DFT results

PBEsol on r2SCAN+rVV10 geometries predicts that a freestanding (001)-oriented tetragonal ZrO₂ (P42/nmc) thin film with a thickness of 6 cation layers (orientation given for a 3.6 × 3.6 × 5.2 Å bulk cell, each surface carrying 1 adsorbed NH₃ per 26 Å²) (remark: not checked against measurements) has a ΔE_bulk of the parent phase relative to the m-phase (P21/c) of 78.7 meV per cation.
r2SCAN+rVV10 gives a vacuum-separated HfO₂ (011) slab containing 8 cation planes and constructed from the non-centrosymmetric orthorhombic structure (space group Pca2_1) (polar axis c, with 1 × (O²⁻ added on the positive face and O²⁻ taken off on the negative face) per 37 Å² cell) (remark: not checked against measurements) a ΔE_bulk of the parent phase relative to the m-phase (P21/c) of 44.8 meV per cation.